First-principles data

TaNb14Mo [P4/mmm], neutral Mo-on-Nb antisite (site 4 of 5), 32-atom cell by HSE12s -> electronic density of states near the Fermi level (within about 0.4 eV) 1.129 states/eV per atom
Hf6Zr2CN7 [Pmmm], neutral V_Hf (site 1 of 4), 32-atom cell by AM05 -> electronic density of states near the Fermi level (within about 0.4 eV) 0.251 states/eV per atom
cobalt chromium oxide CoCrO4 [Cmcm] by DFT-PBEsol -> electronic density of states near the Fermi level (within about 0.4 eV) 0.510 states/eV per atom, spin polarisation in the vicinity of the Fermi level 22.35 %, largest local magnetic moment (spin contribution) 0.362 μ_B
tantalum molybdenum nitride Ta2MoN3 [Pmc2_1], neutral V_N (next to 5 Ta), 24-atom cell by HISS -> electronic density of states near the Fermi level (within about 0.4 eV) 0.394 states/eV per atom
Zr2Al3 [Fdd2] by r2SCAN+rVV10 -> electronic density of states near the Fermi level (within about 0.4 eV) 0.528 states/eV per atom
titanium tantalum germanide Ti2TaGe [P4/mmm] by DFT-HSE06 -> electronic density of states near the Fermi level (within about 0.4 eV) 0.570 states/eV per atom
Ba2Au3InGa4 [P-4m2], neutral Ga-on-Au antisite (5-fold site), 30-atom cell by DFT-HSE06 -> electronic density of states near the Fermi level (within about 0.4 eV) 0.396 states/eV per atom
Zr-V-W compound ZrV4W [F-43m], neutral vanadium on the tungsten site, 24-atom cell by revTPSS -> electronic density of states near the Fermi level (within about 0.4 eV) 1.409 states/eV per atom
Mg-Pt-Au compound Mg2Pt5Au [Pbam], neutral Au_Pt (site 2 of 3), 32-atom cell by DFT-HSE06 -> electronic density of states near the Fermi level (within about 0.4 eV) 0.556 states/eV per atom
zirconium vanadium selenide Zr2VSe6, Br_Se in a sheet, 1 in 24 by EV93 -> electronic density of states near the Fermi level (within about 0.4 eV) 0.406 states/eV per atom, spin polarisation in the vicinity of the Fermi level 80.22 %, largest local magnetic moment (spin contribution) 1.395 μ_B
ScCoTiSi2 [C2/m], neutral Ti-on-Si antisite (3-fold site), 30-atom cell by DFT-HSE06 -> electronic density of states near the Fermi level (within about 0.4 eV) 0.428 states/eV per atom
Ca-Mg-Y compound Ca2Mg5Y [I4/mmm] by HSE12s -> electronic density of states near the Fermi level (within about 0.4 eV) 0.594 states/eV per atom
titanium iron silicide TiFeSi [P-62m], Al_Si (next to 3 Fe and 6 Ti), 1 in 9 by DFT-PBEsol (remark: doubtful: the average over energy may be far from the value at the Fermi level itself, and can even change the other way) -> electronic density of states near the Fermi level (within about 0.4 eV) 0.654 states/eV per atom, spin polarisation in the vicinity of the Fermi level 26.87 %
LaIr2GaGe [P4/nmm], neutral Ga interstitial, 30-atom cell by DFT-r2SCAN -> electronic density of states near the Fermi level (within about 0.4 eV) 0.426 states/eV per atom
La-Pd-Cu compound LaPd8Cu4 [C2/m], neutral Pd_i, 26-atom cell by DFT-HSE06 -> electronic density of states near the Fermi level (within about 0.4 eV) 0.304 states/eV per atom
Zr-Ti-Al compound Zr2Ti3Al [P-62c] by DFT (LDA) -> electronic density of states near the Fermi level (within about 0.4 eV) 1.277 states/eV per atom